{"compound": "AuLa5", "space_group": "No. 123", "method": "r²SCAN", "plasma frequency [eV]": 2.79, "rms electron group velocity at EF [×10⁵ m/s]": 2.98, "interconnect figure of merit ρλ [×10⁻¹⁶ Ω m²]": 20.6, "lowest free-carrier plasma energy [eV]": 1.79, "maximum plasma frequency [eV]": 3.17, "ρλ product along the best axis [×10⁻¹⁶ Ω m²]": 16.2}
{"compound": "Mg2AgGa5", "space_group": "I4/mmm", "method": "r²SCAN", "CIE L*": 94, "color coordinate a*": 0.00, "yellowness (b*)": 1, "C* (CIELAB color)": 1}
{"compound": "GaS", "space_group": "No. 187", "method": "r2SCAN+rVV10", "Bader partial charge averaged over Ga sites [e]": 0.88, "Bader partial charge averaged over S sites [e]": -0.88}
{"compound": "NiPd4", "space_group": "No. 139", "method": "r²SCAN", "ħω_p (intraband, unscreened) [eV]": 6.20, "lowest principal unscreened plasma frequency [eV]": 5.52, "position of the lowest plasmon resonance [eV]": 7.80, "quasi-static Q_LSPR (−ε1/ε2) at 633 nm": 0.88, "solar absorptance of an opaque sample [%]": 25, "visible light transmission (VLT) through a 10 nm film [%]": 23}
{"compound": "TaRh6Ga5", "space_group": "Cmmm", "method": "r²SCAN", "per-atom electron population of the occupied Ta(5d) states": 3.7, "tantalum 5d band centre (filled states only, Fermi level at zero) [eV]": -4.10, "per-atom electron population of the occupied Rh(4d) states": 8.4, "rhodium 4d band centre (filled states only, Fermi level at zero) [eV]": -3.28, "per-atom electron population of the occupied Ga(4s) states": 1.0, "gallium 4s band centre (filled states only, Fermi level at zero) [eV]": -8.17}
{"compound": "Al8Fe4Gd", "space_group": "No. 139", "method": "r²SCAN", "ħω_p (intraband, unscreened) [eV]": 3.87, "lowest principal unscreened plasma frequency [eV]": 2.96, "position of the lowest plasmon resonance [eV]": 17.23, "solar absorptance of an opaque sample [%]": 44, "visible light transmission (VLT) through a 10 nm film [%]": 28, "energy width ΔE of the hyperbolic window [eV]": 0.00}
{"compound": "C8H12Br2N5ORe", "space_group": "No. 2", "method": "r2SCAN+rVV10 shifted to the HSE06 gap", "E_onset (direct absorption, α = 1/μm) [eV]": 3.21, "calculated excess of the optical onset over the energy gap [eV]": 0.09, "E_onset (direct absorption, α = 10/μm) [eV]": 4.39, "589 nm absorption coefficient due to k-conserving transitions [per μm]": 0.00, "ideal solar cell efficiency η (thickness L = 0.5 μm, direct absorption) [%]": 1.7}
{"compound": "Co4MgZr3", "space_group": "No. 166", "method": "r²SCAN", "reflectance at 450 nm [%]": 52, "reflectance at 550 nm [%]": 50, "reflectance at 633 nm [%]": 50, "reflectance at 650 nm [%]": 51}
{"compound": "As2Y3", "space_group": "No. 164", "method": "r2SCAN+rVV10", "electric field gradient Vzz at As [×10²¹ V/m²]": 3.60, "As-site field-gradient asymmetry parameter": 0.00, "magnitude of CQ(As) [MHz]": 27.0, "position of the highest-frequency peak in the arsenic NQR spectrum [MHz]": 13.5}
{"compound": "BiMg3Zn", "space_group": "No. 11", "method": "r²SCAN", "CIE L*": 83, "color coordinate a*": 0.00, "yellowness (b*)": -1, "C* (CIELAB color)": 1}
{"compound": "FLa3O8Si2", "space_group": "No. 15", "method": "r²SCAN", "mn* at 7° to the bc-plane normal [mₑ]": 3.6, "electron effective mass along a direction 7° from [001] [mₑ]": 5.3, "conduction-band effective mass along b [mₑ]": 9.9}
{"compound": "Ba2O6PrRu", "space_group": "No. 12", "method": "HSE", "remark": "4f levels left out", "calculated direct band gap [eV]": 2.49}